Simulation summary

[r2SCAN] triclinic C1 N7 Si6 [P1], small pair separation (remark: doubtful: it includes the strain energy of another functional's geometry): defect–defect interaction energy (negative if attractive) = -0.267 eV